SG4 gives a (010)-oriented Ti6MoCo5 surface (space group Cmmm) (6.3 Å film) (remark: doubtful) a density of electronic states g(E) within roughly 0.2 eV on either side of the Fermi level of 0.780 states/eV per atom.